PBE gives a two-dimensional structure of hafnium tin selenide HfSn3Se8 (remark: doubtful: it includes the strain energy of another functional's geometry) a mixing enthalpy ΔH_mix with respect to SnSe2 and HfSe2 in the same 2D structure of 42.85 meV per atom.